Within PBEsol, a neutral lanthanum vacancy in trigonal Al2LaGe2 [P-3m1, #164] (45-atom simulation cell, -1.5% equibiaxial strain parallel to (0001)) is found to have a mean radial displacement of the defect's first coordination shell (positive outward) of -0.093 Å and a displacement d_max of the most displaced host atom of 0.101 Å.

Within PBE, a neutral aluminum vacancy in tetragonal AlCu3 [P4/mmm, #123] (cell size N_atoms = 32) is found to have a mean radial displacement of the defect's first coordination shell (positive outward) of -0.030 Å and a displacement d_max of the most displaced host atom of 0.037 Å.

A neutral selenium-on-antimony antisite defect (6-fold site) in orthorhombic Sb2Se3 [Pnma, #62] (cell size N_atoms = 40) was studied in PBE+D3(BJ), where its mean radial displacement of the defect's first coordination shell (positive outward) equals 0.019 Å and its displacement d_max of the most displaced host atom equals 0.370 Å.

Within PBE, a neutral oxygen vacancy (next to 2 Ge) in monoclinic GeSiN2O [Cm, #8] (cell size N_atoms = 30) is found to have a mean radial displacement of the defect's first coordination shell (positive outward) of -0.264 Å and a displacement d_max of the most displaced host atom of 0.297 Å.